Calculated properties

## isolated slab with 6 metal-atom layers built from bulk ferroelectric Pca21 HfO2 in the (010) orientation, polar axis c, with 1 × (O added as a peroxide) on each face per 26 Å² cell
one-shot HSE06 on r²SCAN+rVV10 orbitals and geometries results
remark: not checked against measurements; the k-mesh can miss a band edge
energy from the valence band maximum to the vacuum level (average of both surfaces): 8.21 eV
electron affinity referenced to the mean vacuum level of the two surfaces: 2.40 eV
theoretical band-gap energy (counting any surface states): 5.81 eV

## cubic-derived (Fm-3m) ZrO2 (100) film with 8 layers of metal ions and vacuum on both sides, bare, held to its symmetry
r²SCAN+rVV10 results
remark: the same calculation in HSE06 missed its lab check; keeps its phase only while its symmetry is held; the k-mesh can miss a band edge
ionisation energy from the bulk band edge (mean of both faces): 7.91 eV

## isolated slab with 8 metal-atom layers built from bulk ferroelectric Pca21 Hf0.5Zr0.5O2 in the (101) orientation, polar axis c, Hf and Zr in alternate planes, with 1 × (F⁻ added on the positive face and O replaced by F on the negative face) per 37 Å² cell
one-shot HSE06 on r²SCAN+rVV10 orbitals and geometries results
remark: this method missed its lab check; the k-mesh can miss a band edge
ionisation energy from the bulk band edge (polarisation's positive face): 7.77 eV
IE from the bulk valence band edge (P⁻ face): 8.29 eV